According to WC, LiHfPtAl in F4̄3m, #216 has an atomic volume of 16 Å3/atom.
According to DFT-LDA, Cd3Hg2S4Te in Imm2 has an atomic volume of 26 Å3/atom.
At the DFT (PBEsol) level, cesium dichlorobromide in P6₃/mmc, #194 shows an atomic volume of 49 Å3/atom.
At the hybrid DFT (HSE06) level, BaSr₂O₃ in Immm, #71 shows an atomic volume of 20 Å3/atom.
According to DFT (PBEsol), V₂Mn in I4/mmm, #139 has an atomic volume of 12 Å3/atom.
At the DFT (PBEsol) level, Au4CuIn in C2/m shows an atomic volume of 17 Å3/atom.
According to CAM-B3LYP, YAsO₃ in R3m, #160 has an atomic volume of 18 Å3/atom.
According to DFT (PBEsol), TiIr4Al5 in P4/mmm has an atomic volume of 14 Å3/atom.